First-principles data

With rev-vdW-DF2, we obtain for Zr(cyclo[C(CH2)CHCHCHCH])(MeCp) adsorbed on Si-terminated ZrSi2(021) (axes c < a < b) a shortest Zr–Si bond length between adsorbate and surface of 2.70 Å, a d_min(Zr_ads-Zr_surf) of 3.71 Å, a shortest C–Si bond length between adsorbate and surface of 1.94 Å, a longest Zr-C bond length in the adsorbate of 2.69 Å and a longest C–C bond in the adsorbed species of 1.50 Å.